Simulation summary

compound	space group	method	Vzz at the Ca nucleus [×10²¹ V/m²]	asymmetry parameter of the electric field gradient at Ca	unsigned quadrupole coupling constant (QCC) of Ca [MHz]	highest zero-field quadrupole resonance frequency of the Ca nuclei [MHz]	Vzz at the Mg nucleus [×10²¹ V/m²]	asymmetry parameter of the electric field gradient at Mg
CaMg3(CO3)4	R32	r2SCAN meta-GGA	-1.85	0.00	1.82	0.391	-0.33	0.87